AgGaTe2 in I-42d, -1% uniaxial strain along [110]
functional: r2SCAN
average electron effective mass: 0.08 m_0

hexagonal VCo₃ in P6₃/mmc, biaxially strained by -1.5% in the (0001) plane
functional: HSE06
remark: doubtful: the average over energy may be far from the value at the Fermi level itself, and can even change the other way
density of states within about 0.4 eV of the Fermi energy: 0.336 states/eV per atom

hexagonal CaHOBr in P6₃mc
functional: optB88-vdW
elastic tensor component C33: 64.96 GPa
elastic tensor component C44: 16.55 GPa
VRH Poisson's ratio: 0.302
speed of sound (longitudinal, polycrystalline): 4.652 km s⁻¹
S-wave velocity of the polycrystalline material: 2.476 km s⁻¹
Debye temperature from elastic constants: 318.3 K

tetragonal LaFeSi in P4/nmm, biaxially strained by -1.5% in the (100) plane
functional: HSE06
computed bandgap: 0.0 eV

tetragonal PbLa₂Nb₂O₉ in I4/mmm
functional: PBE0
computed bandgap: 3.4 eV

hexagonal Bi₂CN₂O₂ in P6₃/mmc
functional: MACE-MPA-0 (machine-learned potential)
formation energy per atom: -0.6 eV/atom

Cs3PSeS2 in Cc
functional: vdW-DF3-opt1
average electron effective mass: 0.68 m_0

orthorhombic Mg₂MoO₅ in Cmcm
functional: MACE-MPA-0 (machine-learned potential)
cell volume per atom: 12 Å3/atom

Ba2PbZr3O9 in C2, +3.6% biaxial strain in the (100) plane, other dimensions held
functional: r2SCAN
average nearest-neighbor distance: 2.200 Å
minimum distance from Zr to its nearest neighbors: 2.046 Å
distance from Zr to its farthest first-shell neighbor: 2.311 Å

triclinic C₅H₅N₃O in P-1
functional: LDA
computed direct gap Eg,dir: 2.167 eV

Co2AlSi2 in P-3m1, -2% biaxial strain in the (0001) plane
functional: PBEsol+DMFT
max. long-lived d moment (PM state): 0.030 μB
maximum equal-time d-shell moment: 1.274 μB
mass enhancement factor: 1.169

tetragonal Pb₄HgS₃Se₂ in I4/mmm
functional: PBEsol
remark: without LO-TO splitting
highest-frequency Γ mode without LO–TO splitting: 264 cm-1

tetragonal Ru₂PtNiAl₄ in P4mm
functional: PBEsol
compression modulus: 201 GPa

tetragonal Zr₂FeCo in P4/mmm
functional: rMS-RPBEl
density of states within about 0.2 eV of the Fermi energy: 0.573 states/eV per atom
⟨vF⟩: 4.421 10⁵ m/s
near-EF spin polarization: 53.86 %
largest local magnetic moment (spin contribution): 1.181 μB

orthorhombic Cu₃In₂Sn in Amm2
functional: LDA
remark: doubtful: it includes the strain energy of another functional's geometry
formation energy per atom: 0.2 eV/atom

tetragonal In₂PAs in P-4m2
functional: GFN1-xTB (tight binding)
remark: without LO-TO splitting
highest-frequency Γ mode without LO–TO splitting: 326 cm-1

orthorhombic VMoB in Cmcm
functional: PET-OMat-S (machine-learned potential)
compression modulus: 255 GPa

trigonal ZrMoSi₂C₄ in P3m1, P3m1 configuration, 20% heteroatomic pairs
functional: PBEsol+DMFT
max. long-lived d moment (PM state): 0.111 μB
maximum equal-time d-shell moment: 1.732 μB
mass enhancement factor: 1.057

monoclinic Sn₃Si₃N₈ in C2
functional: revPBE0
computed direct gap Eg,dir: 3.686 eV

monoclinic NiAgCu₂ in P2/m, biaxially strained by -1% in the (100) plane
functional: r2SCAN
density of states within about 0.2 eV of the Fermi energy: 0.488 states/eV per atom
⟨vF⟩: 5.253 10⁵ m/s
strain-induced change in total energy: 2.476 meV atom⁻¹
half-trace of the in-plane stress tensor (compression negative): -2.968 GPa

tetragonal Ti₂TaVN₂ in P4mm
functional: PBEsol
elastic tensor component C33: 416.9 GPa
elastic tensor component C44: 104.6 GPa
VRH Poisson's ratio: 0.297
speed of sound (longitudinal, polycrystalline): 6.795 km s⁻¹
S-wave velocity of the polycrystalline material: 3.654 km s⁻¹
Debye temperature from elastic constants: 535.4 K

monoclinic C₁₀H₆Ga₂F₄N₄ in C2/m, uniaxial strain ε = +3% along [001]
functional: HISS
remark: doubtful
average electron effective mass: 3.31 m_0

cubic HfNb₃Co₈Al₄ in Pm-3m
functional: HSE06
net spin moment: 0.4 Bohr magnetons per atom

triclinic AgHg₂AlSe₂S₂ in P1
functional: r2SCAN
average electron effective mass: 0.10 m_0